Calculated properties

Hf3TiC4 in Pm-3m | r2SCAN meta-GGA (remark: doubtful: it includes the strain energy of another functional's geometry) | ΔH_mix relative to TiC (Fm-3m) and HfC (Fm-3m): 43.26 meV per atom